Simulation summary

Formula & Space group & Theory & Theoretical least direct gap [eV] \\
\hline
K$_4$As$_2$Se$_5$ & P2$_1$/c & r2SCAN+rVV10 & 1.58 \\